Calculated properties

BaSr2Ag2 in P2_1/m was studied in r2SCAN, where its computed E_gap equals 0.00 eV.

Ba4AuSbI2 in P2/m was studied in HSE06, where its computed E_gap equals 0.00 eV.

FeMoCl6 in P-31c was studied in HSE06, where its computed E_gap equals 1.84 eV.

LiCeOS in P4/nmm was studied in HSE06, where its computed E_gap equals 2.90 eV.

Ti4FeZn in P4/mmm was studied in r2SCAN, where its computed E_gap equals 0.00 eV.

Within r2SCAN, Ca3PdAl3Ge2 in P-62m is found to have a computed E_gap of 0.00 eV.

Ba3(SH)4S in P-3m1 was studied in HSE06, where its computed E_gap equals 3.84 eV.

Within r2SCAN, HfTaB4 in Immm is found to have a computed E_gap of 0.00 eV.

Ba2ScAu3Sb4 in P-4m2 was studied in r²SCAN+rVV10, where its computed E_gap equals 0.00 eV.

ordered CaPd2As1.5P0.5 in P-4m2 was studied in HSE06, where its computed E_gap equals 0.00 eV.

Within HSE06, Fr2AgPuBr6 in Fm-3m is found to have a computed E_gap of 3.17 eV.

LaH(CN2) in P2_1/m was studied in r2SCAN, where its computed E_gap equals 3.44 eV.

Within HSE06, Na2MgSnBr6 in R3 is found to have a computed E_gap of 3.88 eV.

Within r²SCAN+rVV10, Rb6GeCl8 in R-3 is found to have a computed E_gap of 4.36 eV.

Na3Mn2TiSe6 in C2/m was studied in HSE06, where its computed E_gap equals 0.00 eV.

Ti2VSn in P4/mmm was studied in r2SCAN, where its computed E_gap equals 0.00 eV.